Calculated properties

Al6MoTi (C2/m, No. 12) was studied in r2SCAN, where its unit-cell parameter a equals 9.231 Å, its b-axis length equals 3.775 Å and its lattice parameter c equals 7.622 Å.
A (111) thin film of Ag3Au (about 10 Å thick) was studied in PBE, where its unit-cell parameter a equals 5.862 Å, its mean nearest-neighbor separation equals 2.910 Å and its thickness between the outermost atoms equals 7.147 Å.
Within r2SCAN, the (110) surface plane of Cr2Nb2CN (P4mm, No. 99) (4.3 Å film) (remark: doubtful) is found to have a near-Fermi-level density of states (DOS, window half-width ≈ 0.2 eV) of 0.497 states/eV per atom.
The (010) surface plane of NbSb2 (C2/m, No. 12) (5.4 Å film) was studied in PBEsol, where its work function Φ equals 4.4 eV.
Within PBE+D3(BJ), a neutral O interstitial in SnGeSi2O8 (C2) (24-atom cell) is found to have a computed largest energy gap near the Fermi level of 2.516 eV and a computed gap between the highest occupied and lowest unoccupied levels of 2.516 eV.
The (010) surface plane of MoTi (Cmmm, No. 65) (9.3 Å film) was studied in PBEsol, where its work function Φ equals 4.7 eV.
Within r2SCAN, a 2D form of GeBi2Se4 (R3m, No. 160) (1 layer) (remark: doubtful: it includes the strain energy of another functional's geometry) is found to have a ΔHf of -0.3 eV per atom.
The (010) surface of AuCu3Sn4 (C2/m) (10.5 Å film) was studied in PBEsol, where its mean nearest-neighbor separation equals 2.578 Å, its film thickness measured between the outermost atomic centers equals 8.325 Å and its minimum interatomic distance equals 2.505 Å.